Simulation summary

4H-SiC in P63mc, Be on Si's site next to interstitial O, in its lowest form at each charge by HSE06 (remark: not checked against measurements) -> defect relaxation volume for q = 0 4.7 Å^3, formation energy sensitivity to equibiaxial tensile strain in the (001) plane for the defect with charge 0, ∂E_form/∂ε -70 meV/%, dE_f/dε for uniaxial stress ∥ [100] (ε > 0 in tension, q = 0, min. over orientations) -105 meV/%, highest slope of formation energy vs. tensile strain among defect orientations, uniaxial stress along [100], charge 0 127 meV/%